Simulation summary

Formula	Symmetry	Case	Method	Remark	Result
ScCoBC	Pmm2	2 + 2 superlattice	HSE06	-	calculated band gap 0.00 eV
tetragonal AsGa4P2Sb	I-4	-	PBEsol	-	hole effective mass (harmonic mean over directions) 0.143 m_e
trigonal Ge2Hf3NZr3	P-31m	2:2 superlattice	PET-MAD-S 1.6 (machine-learned potential)	-	bulk modulus B_0 105 GPa
Fe2CoPdNi4	P4/mmm	1 + 1 superlattice	WC	-	magnetization M 1.27 μ_B/atom
tetragonal AuCu2GaS4	I-42m	-	PBEsol+DMFT	-	calculated band gap 0.00 eV
rhombohedral Ag2In2SSeTe2	R3m	1:1 superlattice	MS-PBEl	doubtful: it includes the strain energy of another functional's geometry	formation energy per atom -0.23 eV atom⁻¹
monoclinic SSe2TeZr8	Cm	1:1 superlattice	LDA	-	calculated band gap 0.00 eV
Ir2In3	P-3m1	-	HISS+SOC	-	calculated band gap 0.00 eV
orthorhombic Ga2NiRuSc2	Pmma	2:2 superlattice	PBEsol	-	average DOS within approximately ±0.4 eV of the Fermi level 0.789 states/eV per atom
Hf2Ti2Fe3Ir	P4mm	2 + 2 superlattice	r²SCAN	doubtful	volume 14.9 Å^3/atom
LuScMn2Ru2Si2Ge2	C222	1 + 1 superlattice	optPBE-vdW	-	magnetization M 0.55 μ_B/atom
hexagonal GaTiZn	P6_3/mmc	-	PBEsol	-	average DOS within approximately ±0.4 eV of the Fermi level 0.469 states/eV per atom; G_Hill 86.53 GPa; aggregate Young's modulus Y (VRH) 210.9 GPa; C11 246.3 GPa; C12 82.83 GPa; C13 66.24 GPa
orthorhombic Al2PdPtY4	Pmm2	1:1 superlattice	PET-OMat-S (machine-learned potential)	-	bulk modulus B_0 70 GPa
tetragonal ordered Al0.5Ga0.5Te	P4/mmm	1:1 superlattice	r2SCAN+D3(BJ)	-	calculated band gap 0.00 eV
tetragonal AgN2P	I-42d	-	r²SCAN	-	volume 11.0 Å^3/atom
SrZnPF	P4/nmm	-	HSE06+BSE	-	median ħω of optical transitions 4.860 eV